Simulation summary

With r²SCAN, we obtain for Lu<sub>3</sub>Na<sub>4</sub>O<sub>8</sub>Sc [C2] a static relative permittivity ε<sub>r</sub> screening a point charge of 15.8.

With r²SCAN, we obtain for Ba3HfTi2O9 [Cm] a static relative permittivity ε<sub>r</sub> screening a point charge of 120.4.

Calculations on sodium thioantimonate [I-43m] with r²SCAN yield a static relative permittivity ε<sub>r</sub> screening a point charge of 14.6.

Calculations on lanthanum oxyselenide [I4/mmm] with r²SCAN yield a static relative permittivity ε<sub>r</sub> screening a point charge of 24.3.

With r²SCAN, we obtain for InO<sub>8</sub>RbW<sub>2</sub> [P-3m1] a static relative permittivity ε<sub>r</sub> screening a point charge of 5.6.